Relaxed structures from a DFT study of these cases:
- interstitial S in WC (P-6m2)
- a neutral C vacancy in WC (P-6m2)
- S trapped at a vacancy of C in WC (P-6m2)
- a neutral W vacancy in WC (P-6m2)
- S trapped at a vacancy of W in WC (P-6m2)
- S migration by the interstitial mechanism in WC (P-6m2); at rest S takes a site of C and pushes that atom out

They can include metastable forms, forms that only their symmetry keeps from distorting, and reference structures, such as a clean host or a free molecule. Many lattices were held, and may come from another functional. Learned potentials proposed many of the starting structures, and made any amorphous part.

A supercell (64 C, 1 S and 64 W atoms), relaxed in r2SCAN:
129
Lattice="0 0 11.3592 11.6671 0 0 -5.8336 10.104 0" pbc="T T T"
W -1.457 7.576 0
W 1.457 7.576 0
C 2.963 1.693 1.407
C 5.833 1.683 1.408
C 8.702 1.693 1.407
C -1.485 4.235 1.407
C 1.484 4.235 1.406
C 4.389 4.222 1.411
C 7.278 4.222 1.411
C -2.919 6.739 1.415
C -0.001 6.727 1.424
C 2.919 6.74 1.415
C 5.834 6.731 1.412
C -4.368 9.242 1.418
C 4.368 9.242 1.418
C -1.458 9.26 1.421
C 1.457 9.26 1.421
S 0 1.715 1.463
W 4.42 2.535 2.837
W 7.248 2.535 2.837
W -0.001 5.036 2.845
W 2.941 5.077 2.839
W 5.835 5.06 2.839
W 8.728 5.077 2.839
W -1.456 7.572 2.84
W 1.455 7.572 2.84
W 4.368 7.557 2.84
W 7.301 7.558 2.839
W -2.894 10.093 2.839
W 0 10.1 2.839
W 2.893 10.093 2.839
W 1.657 2.604 2.853
W 10.011 2.601 2.854
W 5.834 9.96 2.873
C -0.648 1.499 4.241
C 0.649 1.5 4.24
C 3.037 1.689 4.269
C 5.833 1.685 4.265
C 8.629 1.687 4.269
C -1.5 4.218 4.269
C 1.499 4.219 4.269
C 4.394 4.225 4.265
C 7.273 4.224 4.266
C -2.918 6.737 4.265
C -0.001 6.718 4.259
C 2.918 6.737 4.265
C 5.834 6.731 4.266
C -4.35 9.206 4.271
C 4.349 9.204 4.271
C -1.449 9.255 4.259
C 1.447 9.255 4.259
W 4.407 2.535 5.69
W 7.261 2.534 5.69
W 1.566 2.564 5.722
W 10.101 2.561 5.722
W -0.001 5.037 5.681
W 2.933 5.067 5.686
W 5.835 5.06 5.684
W 8.735 5.066 5.687
W -1.456 7.573 5.681
W 1.455 7.572 5.681
W 4.372 7.567 5.687
W 7.297 7.567 5.688
W -2.893 10.093 5.687
W 0 10.101 5.682
W 2.893 10.092 5.688
W 5.835 10.062 5.705
C 0 1.694 7.065
C 2.945 1.685 7.109
C 5.833 1.681 7.111
C 8.722 1.685 7.109
C -1.465 4.227 7.115
C 1.465 4.228 7.115
C 4.382 4.218 7.108
C 7.286 4.218 7.108
C -2.916 6.74 7.105
C -0.001 6.731 7.096
C 2.916 6.741 7.105
C 5.834 6.738 7.107
C -4.362 9.257 7.104
C -1.456 9.26 7.099
C 1.455 9.26 7.099
C 4.362 9.257 7.104
W 0 0.006 8.51
W 5.833 0 8.521
W -1.459 2.526 8.514
W 1.46 2.527 8.514
W 4.385 2.53 8.521
W 7.283 2.53 8.521
W 0 5.053 8.517
W 2.923 5.06 8.52
W 5.834 5.058 8.521
W 8.745 5.059 8.52
W -4.374 7.579 8.52
W -1.457 7.576 8.52
W 1.457 7.576 8.52
W 4.376 7.579 8.52
W -2.91 10.102 8.519
W 2.911 10.102 8.519
C 0 1.685 9.938
C 2.936 1.684 9.928
C 5.833 1.681 9.936
C 8.731 1.683 9.928
C -1.47 4.223 9.929
C 1.469 4.224 9.929
C 4.381 4.215 9.935
C 7.287 4.215 9.935
C -2.917 6.74 9.937
C -0.001 6.73 9.941
C 2.917 6.74 9.937
C 5.834 6.739 9.936
C -4.368 9.255 9.93
C -1.46 9.261 9.941
C 1.459 9.261 9.941
C 4.369 9.255 9.93
W 1.53 2.564 11.307
W 10.138 2.563 11.306
W 5.834 10.04 11.311
W 2.921 -0.001 11.354
W 8.746 -0.001 11.354
W 4.393 2.53 11.352
W 7.275 2.53 11.352
W -0.001 5.05 11.357
W 2.929 5.066 11.354
W 5.835 5.058 11.356
W 8.74 5.066 11.354
W -4.372 7.572 11.354
W 4.373 7.572 11.354
W 0 10.103 11.357

A supercell (64 C, 1 S and 64 W atoms), relaxed in r2SCAN:
129
Lattice="0 0 11.3592 11.6671 0 0 -5.8336 10.104 0" pbc="T T T"
W 5.833 0 0
C 2.937 1.692 1.412
C 5.834 1.684 1.417
C 8.729 1.692 1.412
C -1.486 4.238 1.409
C 1.485 4.237 1.409
C 4.386 4.21 1.411
C 7.282 4.21 1.411
C -2.916 6.735 1.409
C -0.001 6.747 1.415
C 2.915 6.735 1.409
C 5.834 6.712 1.41
C -4.36 9.219 1.404
C 4.359 9.219 1.404
C -1.464 9.268 1.423
C 1.462 9.268 1.423
S -0.001 1.666 1.466
W 5.833 0.003 2.84
W 4.395 2.528 2.839
W 7.274 2.528 2.839
W 5.835 5.042 2.838
W 0 5.095 2.833
W 2.94 5.079 2.835
W 8.728 5.08 2.835
W 4.363 7.535 2.838
W 7.305 7.536 2.838
W -1.46 7.587 2.838
W 1.46 7.587 2.838
W 5.833 9.88 2.844
W -2.924 10.102 2.842
W 2.924 10.103 2.843
W 1.579 2.653 2.857
W 10.089 2.655 2.857
C -0.003 2.44 4.228
C 0.007 1.151 4.338
C 2.924 1.71 4.267
C 5.833 1.687 4.263
C 8.743 1.71 4.267
C 4.385 4.211 4.264
C 7.283 4.211 4.264
C -1.505 4.313 4.264
C 1.504 4.312 4.264
C -2.915 6.734 4.264
C 2.914 6.733 4.264
C 5.834 6.702 4.265
C -0.001 6.762 4.258
C -4.352 9.175 4.27
C 4.352 9.176 4.27
C -1.466 9.268 4.259
C 1.465 9.269 4.259
W 5.833 0.002 5.68
W 4.383 2.525 5.684
W 7.285 2.525 5.684
W 1.494 2.57 5.703
W 10.175 2.572 5.704
W 5.835 5.04 5.683
W 0 5.088 5.683
W 2.93 5.064 5.686
W 8.738 5.065 5.686
W 4.364 7.538 5.689
W 7.303 7.539 5.689
W -1.458 7.583 5.681
W 1.459 7.583 5.681
W -2.918 10.098 5.685
W 2.918 10.098 5.685
W 5.833 9.93 5.76
C 0 1.681 7.073
C 2.925 1.673 7.106
C 5.834 1.68 7.1
C 8.742 1.672 7.106
C -1.468 4.22 7.099
C 1.468 4.22 7.1
C 4.378 4.203 7.104
C 7.29 4.203 7.105
C -2.911 6.731 7.108
C 0 6.742 7.099
C 2.911 6.73 7.108
C 5.834 6.716 7.111
C -4.348 9.23 7.128
C 4.348 9.231 7.128
C -1.461 9.264 7.096
C 1.46 9.264 7.096
W -1.456 2.521 8.512
W 1.456 2.522 8.512
W 4.379 2.522 8.517
W 7.29 2.523 8.517
W 5.834 5.042 8.52
W 0 5.055 8.515
W 2.92 5.05 8.519
W 8.748 5.05 8.519
W -1.458 7.577 8.52
W 1.458 7.577 8.52
W 4.372 7.561 8.523
W 7.296 7.561 8.523
W -2.913 10.098 8.52
W 0 10.102 8.519
W 2.913 10.098 8.52
W 5.834 10.099 8.52
C 0 1.682 9.939
C 2.93 1.684 9.928
C 5.834 1.681 9.936
C 8.738 1.684 9.928
C -1.463 4.224 9.926
C 1.463 4.223 9.926
C 4.377 4.206 9.934
C 7.291 4.206 9.934
C -2.913 6.734 9.935
C 0 6.735 9.939
C 2.913 6.734 9.936
C 5.834 6.724 9.936
C -4.368 9.242 9.93
C 4.368 9.242 9.93
C -1.46 9.264 9.941
C 1.46 9.264 9.941
W 1.519 2.562 11.308
W 10.149 2.562 11.307
W 5.834 10.021 11.308
W 8.75 -0.001 11.357
W 4.386 2.525 11.354
W 7.282 2.525 11.354
W 5.834 5.043 11.355
W 0 5.058 11.35
W 2.926 5.059 11.351
W 8.743 5.06 11.35
W -1.459 7.58 11.356
W 1.459 7.58 11.357
W 4.37 7.557 11.354
W 7.298 7.558 11.353
W -2.917 10.103 11.357

A supercell (64 C, 1 S and 64 W atoms), relaxed in r2SCAN:
129
Lattice="0 0 11.3592 11.6671 0 0 -5.8336 10.104 0" pbc="T T T"
W 1.459 7.576 0
S -0.012 1.689 1.395
C 2.935 1.7 1.413
C 5.834 1.69 1.422
C 8.729 1.701 1.422
C -1.485 4.218 1.422
C 1.475 4.23 1.416
C 4.387 4.211 1.421
C 7.284 4.213 1.422
C -2.923 6.73 1.421
C -0.003 6.733 1.419
C 2.92 6.732 1.42
C 5.837 6.722 1.421
C -4.382 9.235 1.413
C 4.365 9.235 1.416
C -1.451 9.256 1.413
C 1.458 9.263 1.419
W 5.837 0 2.839
W 8.744 0.001 2.84
W 4.386 2.524 2.83
W 7.279 2.528 2.843
W 1.532 2.625 2.847
W 5.834 5.05 2.843
W -0.005 5.054 2.84
W 2.928 5.061 2.841
W 8.741 5.06 2.843
W -1.459 7.572 2.838
W 1.459 7.576 2.84
W 4.372 7.562 2.841
W 7.297 7.567 2.83
W 5.782 9.988 2.847
W -2.867 10.073 2.796
W 10.137 2.566 2.881
C 1.469 0.834 4.273
C 0.037 1.661 4.263
C 2.906 1.661 4.279
C 5.824 1.686 4.264
C 8.741 1.686 4.271
C -1.467 4.215 4.271
C 1.464 4.234 4.272
C 4.379 4.2 4.266
C 7.287 4.211 4.265
C -2.925 6.74 4.263
C -0.003 6.732 4.258
C 2.919 6.733 4.263
C 5.843 6.735 4.265
C 4.355 9.242 4.272
C -4.362 9.279 4.277
C -1.45 9.256 4.258
C 1.458 9.264 4.258
W 5.838 0 5.682
W 8.744 0 5.685
W -1.457 2.523 5.699
W 4.378 2.523 5.697
W 7.288 2.526 5.681
W 1.462 2.583 5.734
W 5.835 5.05 5.68
W -0.005 5.056 5.685
W 2.924 5.055 5.684
W 8.747 5.053 5.681
W -4.373 7.575 5.696
W -1.457 7.572 5.682
W 1.459 7.576 5.68
W 4.375 7.568 5.684
W -2.859 10.069 5.733
W 5.784 10.071 5.733
C -0.005 1.685 7.108
C 2.925 1.685 7.111
C 5.836 1.685 7.099
C 8.745 1.688 7.097
C -1.466 4.21 7.097
C 1.46 4.222 7.106
C 4.382 4.208 7.098
C 7.291 4.209 7.097
C -2.918 6.731 7.099
C -0.001 6.734 7.101
C 2.916 6.735 7.101
C 5.838 6.729 7.098
C -4.373 9.252 7.111
C -1.447 9.254 7.108
C 1.458 9.262 7.101
C 4.365 9.252 7.106
W 5.837 0 8.523
W 1.46 2.526 8.521
W 4.381 2.525 8.52
W 7.288 2.527 8.516
W 10.206 2.526 8.513
W 5.836 5.049 8.518
W -0.003 5.054 8.518
W 2.923 5.054 8.519
W 8.746 5.052 8.516
W -1.458 7.572 8.522
W 1.459 7.576 8.52
W 4.375 7.569 8.519
W 7.294 7.571 8.52
W -2.911 10.099 8.527
W 2.912 10.103 8.518
W 5.833 10.1 8.521
C -0.002 1.684 9.934
C 2.936 1.681 9.928
C 5.834 1.684 9.936
C 8.73 1.682 9.926
C -1.469 4.226 9.926
C 1.465 4.227 9.928
C 4.381 4.21 9.936
C 7.288 4.211 9.935
C -2.918 6.733 9.936
C 0 6.732 9.941
C 2.917 6.734 9.936
C 5.835 6.728 9.936
C -4.365 9.245 9.928
C 4.362 9.245 9.928
C -1.457 9.259 9.943
C 1.46 9.261 9.941
W 1.528 2.565 11.298
W 10.134 2.568 11.3
W 5.833 10.022 11.297
W -2.916 10.102 11.349
W 5.836 0 11.357
W 8.747 0 11.356
W 4.388 2.527 11.354
W 7.279 2.529 11.357
W 5.835 5.049 11.358
W -0.003 5.052 11.356
W 2.928 5.06 11.355
W 8.74 5.059 11.357
W -1.458 7.573 11.357
W 4.372 7.562 11.355
W 7.296 7.564 11.354

A supercell (63 C, 1 S and 64 W atoms), relaxed in r2SCAN:
128
Lattice="0 0 11.3592 11.6671 0 0 -5.8336 10.104 0" pbc="T T T"
W 5.834 -0.001 0
W -1.459 7.577 0
W 1.459 7.576 0
S 0 1.683 1.42
C 2.931 1.696 1.42
C 5.834 1.686 1.42
C 8.735 1.696 1.42
C -1.477 4.215 1.42
C 1.477 4.215 1.42
C 4.383 4.213 1.42
C 7.285 4.213 1.42
C -2.919 6.733 1.42
C -0.001 6.731 1.42
C 2.919 6.733 1.42
C 5.833 6.726 1.42
C -4.38 9.242 1.42
C 4.379 9.242 1.42
C -1.462 9.263 1.42
C 1.461 9.263 1.42
W 5.834 -0.001 2.84
W 8.751 -0.001 2.841
W 4.387 2.527 2.842
W 7.281 2.526 2.842
W 0 5.05 2.841
W 2.925 5.059 2.842
W 5.834 5.05 2.841
W 8.743 5.059 2.842
W -1.459 7.577 2.84
W 1.459 7.576 2.84
W 4.372 7.566 2.842
W 7.296 7.566 2.842
W -2.917 10.103 2.841
W 1.529 2.565 2.895
W 10.14 2.565 2.895
W 5.834 10.022 2.895
C 0 1.683 4.266
C 2.934 1.682 4.271
C 5.833 1.682 4.263
C 8.733 1.681 4.271
C -1.466 4.224 4.271
C 1.466 4.225 4.272
C 4.379 4.211 4.264
C 7.288 4.211 4.264
C -2.916 6.735 4.262
C 0 6.733 4.258
C 2.916 6.735 4.262
C 5.834 6.731 4.264
C -4.366 9.247 4.271
C 4.365 9.247 4.272
C -1.46 9.262 4.257
C 1.46 9.262 4.257
W -1.459 2.525 5.689
W 1.46 2.526 5.689
W 4.38 2.526 5.683
W 7.288 2.526 5.683
W 0 5.054 5.684
W 2.92 5.054 5.683
W 5.834 5.051 5.681
W 8.748 5.054 5.683
W -1.458 7.577 5.679
W 1.459 7.577 5.679
W 4.374 7.572 5.683
W 7.294 7.572 5.683
W -2.914 10.101 5.684
W 0 10.103 5.679
W 2.914 10.101 5.684
W 5.834 10.101 5.689
C 0 1.683 7.099
C 2.92 1.682 7.099
C 5.833 1.681 7.099
C 8.747 1.682 7.099
C -1.459 4.212 7.099
C 1.459 4.213 7.099
C 4.376 4.21 7.099
C 7.291 4.21 7.099
C -2.916 6.736 7.099
C 0 6.736 7.099
C 2.915 6.736 7.099
C 5.833 6.734 7.099
C -4.373 9.258 7.099
C -1.458 9.261 7.099
C 1.457 9.261 7.099
C 4.372 9.259 7.099
W -1.459 2.525 8.51
W 1.46 2.526 8.51
W 4.38 2.526 8.516
W 7.288 2.526 8.516
W 0 5.054 8.514
W 2.92 5.054 8.516
W 5.834 5.051 8.518
W 8.748 5.054 8.516
W -1.458 7.577 8.52
W 1.459 7.577 8.52
W 4.374 7.572 8.516
W 7.294 7.573 8.516
W -2.914 10.101 8.514
W 0 10.103 8.52
W 2.914 10.101 8.514
W 5.834 10.101 8.51
C 0 1.683 9.933
C 2.934 1.682 9.928
C 5.833 1.682 9.936
C 8.733 1.681 9.928
C -1.466 4.225 9.928
C 1.465 4.225 9.927
C 4.379 4.211 9.935
C 7.288 4.211 9.935
C -2.917 6.735 9.936
C 0 6.733 9.941
C 2.916 6.735 9.937
C 5.833 6.731 9.935
C -4.366 9.247 9.928
C 4.365 9.247 9.927
C -1.46 9.262 9.941
C 1.46 9.262 9.941
W 1.529 2.565 11.304
W 10.14 2.565 11.303
W 5.834 10.022 11.304
W 8.751 -0.001 11.358
W 4.387 2.527 11.357
W 7.281 2.527 11.357
W 0 5.05 11.358
W 2.925 5.059 11.357
W 5.834 5.05 11.357
W 8.744 5.059 11.357
W 4.372 7.566 11.357
W 7.296 7.566 11.357
W -2.917 10.103 11.358

A supercell (64 C, 1 S and 63 W atoms), relaxed in r2SCAN:
128
Lattice="0 0 11.3592 11.6671 0 0 -5.8336 10.104 0" pbc="T T T"
W -1.425 2.527 0
W 1.447 2.52 0
W 4.381 2.526 0
W 7.295 2.523 0
W -2.909 5.038 0
W 2.921 5.048 0
W 5.836 5.045 0
W 0.001 5.051 0
W -4.34 7.521 0
W -1.45 7.572 0
W 1.459 7.577 0
W 4.374 7.59 0
S -5.302 9.798 0
W -2.851 10.101 0
W 0.015 10.103 0
W 2.932 10.074 0
C 2.919 1.688 1.411
C 5.837 1.684 1.421
C 8.756 1.68 1.403
C -1.462 4.209 1.417
C 1.461 4.206 1.411
C 4.378 4.207 1.422
C 7.293 4.206 1.421
C -2.908 6.721 1.419
C -0.003 6.737 1.419
C 2.921 6.734 1.411
C 5.831 6.731 1.411
C -1.441 9.26 1.419
C 1.457 9.264 1.417
C -0.009 1.789 1.496
C -4.34 9.241 1.454
C 4.279 9.216 1.496
W 2.927 0.003 2.84
W 5.835 0 2.841
W 11.642 0.013 2.817
W -1.462 2.537 2.844
W 1.45 2.535 2.84
W 4.376 2.526 2.84
W 7.29 2.526 2.841
W 5.833 5.05 2.84
W 8.75 5.049 2.841
W 0 5.058 2.84
W 2.917 5.051 2.839
W -1.459 7.577 2.842
W 1.453 7.574 2.84
W 4.362 7.579 2.84
W 7.293 7.567 2.84
W 2.905 10.1 2.844
C -4.386 9.267 4.247
C -0.007 1.684 4.257
C 2.917 1.68 4.263
C 5.832 1.685 4.259
C 8.744 1.687 4.274
C -1.459 4.214 4.262
C 1.457 4.211 4.262
C 4.375 4.209 4.258
C 7.289 4.21 4.259
C -2.918 6.736 4.26
C -0.003 6.737 4.258
C 2.915 6.735 4.263
C 5.837 6.737 4.263
C -1.46 9.262 4.26
C 1.454 9.259 4.262
C 4.371 9.266 4.257
W 2.911 0 5.679
W 8.746 0.002 5.679
W 11.659 0.004 5.679
W 1.457 2.522 5.679
W 4.373 2.525 5.679
W 7.289 2.527 5.679
W 10.204 2.527 5.679
W -2.917 5.054 5.679
W -0.001 5.053 5.679
W 2.917 5.051 5.679
W 5.833 5.053 5.679
W -4.378 7.582 5.679
W -1.461 7.578 5.679
W 1.456 7.577 5.679
W 4.377 7.579 5.679
W -0.003 10.101 5.679
C -0.007 1.684 7.102
C 2.917 1.68 7.095
C 5.832 1.685 7.1
C 8.744 1.687 7.085
C -1.459 4.214 7.097
C 1.457 4.211 7.096
C 4.375 4.209 7.101
C 7.289 4.21 7.1
C -2.918 6.736 7.099
C -0.003 6.737 7.1
C 2.915 6.735 7.096
C 5.837 6.737 7.095
C -4.386 9.267 7.112
C -1.46 9.262 7.099
C 1.454 9.259 7.097
C 4.371 9.266 7.102
W 2.927 0.003 8.519
W 5.835 0 8.517
W 11.642 0.014 8.542
W -1.462 2.537 8.515
W 1.45 2.535 8.519
W 4.377 2.526 8.518
W 7.289 2.526 8.518
W 5.833 5.05 8.518
W 8.75 5.049 8.517
W 0 5.058 8.519
W 2.917 5.051 8.52
W -1.459 7.577 8.517
W 1.453 7.574 8.519
W 4.362 7.579 8.519
W 7.293 7.567 8.519
W 2.905 10.1 8.515
C 2.919 1.688 9.948
C 5.837 1.684 9.938
C -0.009 1.789 9.862
C -1.462 4.209 9.942
C 1.461 4.206 9.947
C 4.378 4.207 9.937
C 7.293 4.206 9.938
C -2.908 6.721 9.939
C -0.003 6.737 9.94
C 2.921 6.734 9.947
C 5.831 6.731 9.948
C -4.34 9.241 9.905
C 4.279 9.216 9.862
C -1.441 9.26 9.939
C 1.457 9.264 9.942
C 8.756 1.68 9.956

A supercell (64 C, 1 S and 63 W atoms), relaxed in r2SCAN:
128
Lattice="0 0 11.3592 11.6671 0 0 -5.8336 10.104 0" pbc="T T T"
W -1.433 2.522 0.005
W 1.431 2.523 0.005
W 4.375 2.527 0.003
W 7.291 2.526 0.003
W 2.919 5.047 0
W 5.833 5.04 0.001
W 8.748 5.047 0
W 0 5.059 0.001
W -1.458 7.578 0.002
W 1.458 7.579 0.002
W 4.367 7.556 0.012
W 7.3 7.557 0.011
W -2.908 10.097 0.023
W 0 10.101 0.004
W 2.909 10.098 0.023
C 2.917 1.68 1.411
C 5.833 1.685 1.424
C 8.749 1.68 1.412
C -1.464 4.213 1.413
C 1.463 4.213 1.414
C 4.375 4.206 1.425
C 7.292 4.206 1.424
C -2.916 6.73 1.418
C 0 6.74 1.417
C 2.914 6.73 1.419
C 5.834 6.723 1.412
C -1.448 9.263 1.421
C 1.447 9.263 1.421
C 0 1.793 1.476
C -4.303 9.223 1.495
C 4.303 9.223 1.496
W 0 0.008 2.787
W 5.834 0 2.845
W -1.453 2.536 2.839
W 1.453 2.536 2.84
W 4.377 2.526 2.844
W 7.289 2.526 2.844
W -2.917 5.05 2.841
W 2.917 5.05 2.841
W 5.833 5.048 2.841
W 0 5.061 2.84
W -4.363 7.578 2.841
W -1.452 7.575 2.843
W 1.453 7.576 2.843
W 4.363 7.577 2.842
W -2.906 10.1 2.845
W 2.906 10.099 2.845
C -0.001 1.688 4.249
C -4.378 9.265 4.25
C 4.378 9.266 4.25
C 2.917 1.686 4.272
C 5.833 1.686 4.263
C 8.748 1.687 4.271
C -1.457 4.214 4.261
C 1.456 4.214 4.261
C 4.375 4.208 4.26
C 7.29 4.209 4.26
C -2.914 6.736 4.262
C 0 6.737 4.262
C 2.913 6.736 4.263
C 5.833 6.738 4.266
C -1.456 9.261 4.265
C 1.456 9.26 4.266
W 0 0.004 5.656
W 2.916 0.001 5.679
W 8.751 0.001 5.679
W 1.46 2.526 5.673
W 4.375 2.524 5.682
W 7.292 2.525 5.682
W 10.206 2.526 5.673
W -2.917 5.052 5.679
W 0 5.055 5.681
W 2.917 5.051 5.679
W 5.833 5.05 5.678
W -1.458 7.579 5.682
W 1.459 7.579 5.682
W 4.377 7.578 5.672
W 7.29 7.578 5.672
W 0 10.102 5.683
C -0.001 1.685 7.088
C 2.919 1.681 7.097
C 5.833 1.683 7.105
C 8.746 1.681 7.098
C -1.458 4.212 7.096
C 1.457 4.212 7.097
C 4.376 4.206 7.102
C 7.29 4.206 7.102
C -2.915 6.734 7.098
C 0 6.741 7.104
C 2.915 6.734 7.098
C 5.833 6.731 7.096
C -4.376 9.262 7.094
C -1.46 9.265 7.106
C 1.46 9.265 7.106
C 4.376 9.262 7.094
W 0 0.021 8.473
W 2.914 0.004 8.52
W 5.834 0 8.523
W 8.754 0.004 8.52
W -1.458 2.539 8.516
W 1.458 2.539 8.516
W 4.376 2.522 8.521
W 7.291 2.523 8.521
W 2.917 5.05 8.519
W 5.833 5.044 8.518
W 8.75 5.05 8.519
W 0 5.062 8.52
W -1.46 7.581 8.522
W 1.461 7.581 8.522
W 4.375 7.56 8.503
W 7.292 7.561 8.503
C 0 1.804 9.843
C 5.833 1.683 9.941
C -1.463 4.214 9.946
C 1.462 4.213 9.946
C 4.376 4.203 9.939
C 7.29 4.203 9.939
C -2.922 6.734 9.944
C 0 6.744 9.942
C 2.921 6.734 9.944
C 5.833 6.715 9.942
C -4.367 9.215 9.898
C 4.366 9.214 9.898
C -1.464 9.269 9.949
C 1.464 9.269 9.949
C 2.91 1.677 9.96
C 8.755 1.677 9.959
S 5.83 9.626 10.93
